First-principles data

formula	symmetry	functional	result
YRh₂Zn₃	Cmcm	r²SCAN	product of resistivity and electron mean free path along the least favourable axis 26.9 ×10⁻¹⁶ Ω m²
NbWCr4	F-43m	r²SCAN	Drude plasma frequency 3.63 eV; square root of the mean-square Fermi velocity 2.42 ×10⁵ m/s; ρλ 10.1 ×10⁻¹⁶ Ω m²; charge-current spin polarization P_j -11 %
Na₂ZrSe₂S	C2/m	r²SCAN	effective electron mass in the b direction 0.53 m0; conduction-band effective mass at 9° from [101] 0.63 m0; conduction-band effective mass at 7° from [101̄] 1.6 m0
Mn5Si3-type Y₅Si₃	-	r²SCAN	product of resistivity and electron mean free path along the least favourable axis 48.2 ×10⁻¹⁶ Ω m²